Simulation summary

Formula & Space group & expt. & Theory & Energy of formation [eV/atom] \\
\hline
YPtGe2 & Cmcm & - & DFT-r2SCAN & -0.87 \\
Er2Mg3Ru & P4/mmm & - & DFT-r2SCAN & -0.27 \\
strontium selenate (SrSeO4) & I41/a & SrSeO4 (P21/c): formation enthalpy = -1152.7 kJ/mol, or -1.9912 eV/atom (single crystal, 298.15 K, derived via ionic enthalpies, possible systematic error, solution calorimetry and solubility) & DFT-r2SCAN & -1.85 \\
LaNi2Al10 & Cmcm & - & DFT-r2SCAN & -0.36 \\
Cs2MoBr2F4 & I4/mmm & - & r²SCAN+U+rVV10 & -2.47 \\
C17H16O3S & P-1 & - & r²SCAN+rVV10 & -0.16 \\
VCr3Ir12 & P4/mmm & - & DFT-r2SCAN & -0.32 \\
Rb4YbI6 & R-3c & - & r²SCAN+rVV10 & -1.74 \\